With r2SCAN meta-GGA, we obtain for the (110) Al8Si surface (space group I4/mmm) (3 Al termination above 3 Al) an electron work function of 4.4 eV.